Ga2SnGeO7 (Cm) was studied in DFT (PBEsol), where its CBM effective mass equals 0.24 m_e.
In5P2As2Sb (R3m) was studied in DFT (LDA), where its average volume per atom equals 27.9 A^3/atom.
TiPd2Co (P4/mmm) was studied in DFT (PBEsol), where its magnetization M equals 0.19 Bohr magnetons per atom.
Within hybrid DFT (HSE06), Y4Al5Zn (Amm2) (+1% uniaxial strain along [100]) is found to have a DOS near EF (about ±0.2 eV) of 0.611 states/eV per atom, an E_strained − E_unstrained of 0.872 meV/atom and an axial stress under uniaxial loading (tensile positive) of 1.286 GPa.
Within GFN1-xTB (tight binding), TaW3Se8 (Imm2) (+1.5% uniaxial strain along [100]) is found to have a computed band gap of 0.00 eV.
CdCrSi4O10 (P4/ncc) was studied in TASK, where its magnetization M equals 0.25 Bohr magnetons per atom.
Mo2CoPtAl8 (R3) (-4.5% biaxial strain in the (10-10) plane) was studied in DFT (LDA), where its DOS near EF (about ±0.4 eV) equals 0.396 states/eV per atom.
GeSc2S2Te2 (Imm2) (-0.75% uniaxial strain along [010]) was studied in DFT (r2SCAN), where its a-axis lattice constant equals 5.496 Å, its cell length b equals 5.702 Å, its c equals 11.18 Å, its ρ equals 4.567 g/cm3, its average nearest-neighbor distance equals 2.580 Å and its shortest Sc nearest-neighbour distance equals 2.523 Å.
Within DFT (PBEsol), Ta2W3Mo2 (R-3m) (+2% biaxial strain in the (0001) plane) is found to have a DOS near EF (about ±0.2 eV) of 0.419 states/eV per atom, an E_strained − E_unstrained of 16.66 meV/atom and a mean in-plane stress (negative in compression) of 8.282 GPa.
Within PBEsol+SOC, Mn2CoGe (F-43m) (at 16 GPa) is found to have a computed band gap of 0.00 eV.
Within LAK, Ta3V3N10 (Amm2) (+1% biaxial strain in the (001) plane) is found to have a harmonic average of the effective mass of holes over crystal directions of 0.548 m_e, an E_strained − E_unstrained of 2.119 meV/atom and a mean in-plane stress (negative in compression) of 3.433 GPa.
In3AlNP3 (P3m1) was studied in GFN1-xTB (tight binding), where its Voigt–Reuss–Hill shear modulus equals 23.71 GPa, its Hill-averaged Young's modulus equals 63.75 GPa, its elastic modulus C11 equals 106.7 GPa, its elastic modulus C12 equals 53.68 GPa, its elastic modulus C13 equals 43.61 GPa and its elastic modulus C33 equals 119.5 GPa.
Within DFT (r2SCAN), Sr2Ag2MgO2Se2 (I4/mmm) is found to have a θD from elastic constants of 332.7 K.
Cu3AgTiTe4 (I222) (-2.4% biaxial strain in the (001) plane) was studied in GLLB-SC, where its CBM effective mass equals 0.77 m_e.
Ag4In3Sn2Sb (P3m1) was studied in MS0 (remark: doubtful: it includes the strain energy of another functional's geometry), where its heat of formation equals -0.04 eV atom⁻¹.
Within r2SCAN-L, W2B3 (Imm2) is found to have a DOS near EF (about ±0.2 eV) of 0.262 states/eV per atom.
W (Fd-3m) was studied in DFT (PBEsol), where its DOS near EF (about ±0.2 eV) equals 1.396 states/eV per atom.
NbWS5 (P2_1/m) was studied in rev-vdW-DF2, where its DOS near EF (about ±0.4 eV) equals 0.167 states/eV per atom.
Within PBEsol+DMFT, PdPtNiTe6 (P312) is found to have a largest paramagnetic-state d-shell local moment at long times of 0.109 μ_B, an instantaneous d-shell moment (maximum over sites) of 1.014 μ_B and a quasiparticle mass renormalization of 1.084.
SnGeSSe (Pm) (+1.5% shear strain between [100] and [001]) was studied in GW (G0W0@r2SCAN), where its computed Eg^dir equals 1.036 eV.
Ag3TlZrS4 (P-43m) was studied in DFT (r2SCAN), where its harmonic average of the effective mass of holes over crystal directions equals 0.814 m_e, its Voigt–Reuss–Hill shear modulus equals 4.67 GPa, its Hill-averaged Young's modulus equals 13.43 GPa, its elastic modulus C11 equals 59.18 GPa and its elastic modulus C12 equals 25.14 GPa.
Within PET-OMat-S (machine-learned potential), CoCu2Pt2Pd4 (Imm2) is found to have an average volume per atom of 14.3 A^3/atom.
Ge4SSeTe2 (Fmm2) was studied in vdW-DF-cx (remark: doubtful: the gap is so narrow that the bands may be crossed or inverted), where its computed Eg^dir equals 0.060 eV.
C2As4O4Se3 (C2/c) was studied in rVV10, where its heat of formation equals -0.15 eV atom⁻¹.